ferroelectric t-PbZr$_{0.5}$Ti$_{0.5}$O$_{3}$(001) (P4mm) between (001)-oriented palladium plates with no voltage across them, 17 cation planes thick, ending in PbO, ordered alloy, fcc Pd strained to fit the film, single domain, at the interface that the polarization points away from; r2SCAN+rVV10 (remark: not checked against measurements; an interface reacted); O(film)–Pd(electrode) contacts per unit interface area: 12.6 per nm²; shortest O(film)–Pd(electrode) distance: 2.24 Å; average O–Pd contact length (O in the film, Pd in the electrode): 2.24 Å; Pb(film)–Pd(electrode) contacts per unit interface area: 25.2 per nm²; shortest Pb(film)–Pd(electrode) distance: 3.06 Å; average Pb–Pd contact length (Pb in the film, Pd in the electrode): 3.06 Å